DFT results

Task: estimate the r²SCAN+SOC result for the (100) surface plane of Ca₂Pd₂Bi [C2/c] (4.9 Å thick).
Answer: work function 2.88 eV

Task: estimate the SevenNet-l3i5 (machine-learned potential) result for the neutral W vacancy (site 2 of 3) in W₃MoSeTe₇ [P3m1] (36 atoms per supercell, pure elements as reference) (remark: doubtful: it includes the strain energy of another functional's geometry).
Answer: formation energy 1.17 eV